Compound; Case; Method; Substitution energy [eV]
Hf2TiSe2Te4; Br substituting for Te (next to 3 Hf) in a sheet, 1 in 12; PET-OMat-S (machine-learned potential); -1.0